Simulation summary

1. 4H-SiC, sulfur dopant on a carbon site (S_C), 4H polytype, charge +1, spin 1/2, on the hexagonal site of C, about Cs symmetry, nucleus: C with 4 Si at 1.88 to 1.89 Å, 3.56 Å from the atom with the most spin, mean of 2 alike: r2SCAN on HSE06 geometries (remark: in a test radical the isotropic part was over 25% off the all-electron value) isotropic ¹³C hyperfine coupling a 23.0 MHz, axial ¹³C hyperfine coupling b (A∥ = a + 2b) 0.18 MHz
2. C (Fd-3m), mercury on a lattice site (Hg_C), charge 0, spin 1, about C2v symmetry, nucleus: C with 4 C at 1.50 to 1.57 Å, 1.5 Å from the atom with the most spin, mean of 2 alike: PBEsol on HSE06 geometries isotropic ¹³C hyperfine coupling a -4.90 MHz, axial ¹³C hyperfine coupling b (A∥ = a + 2b) 0.90 MHz, net spin on the atom (in its Voronoi cell) 0.016 electrons